Formula & Space group & Theory & Formation energy per atom [eV atom⁻¹] & measured \\
\hline
bixbyite neodymium oxide & - & r²SCAN0 & -3.70 & Nd2O3 (P-3m1): formation enthalpy = -435 kcal/mol (298 K) \\
Ta₃AuC₂Sb & P2₁/m, no. 11 & PBEsol & -0.51 & - \\
Zr₄In₂N & I4₁/amd, no. 141 & r2SCAN & -0.83 & - \\
Ta₂₉AsN₅₀ & Cm, no. 8 & r2SCAN & -1.20 & - \\